{"compound": "monoclinic NiCoSi₂ (001) surface", "space_group": "P2₁", "system": "17.9 Å slab", "method": "optB86b-vdW", "E_vac − E_F [eV]": 4.93}
{"compound": "trigonal Bi₃Sb₃Se₄S₂", "space_group": "P3m1", "system": "neutral Se vacancy (V_Se) (site 1 of 4), 36 atoms per supercell, pure elements as reference", "method": "r2SCAN+D3(BJ)", "formation energy E_f [eV]": 1.47}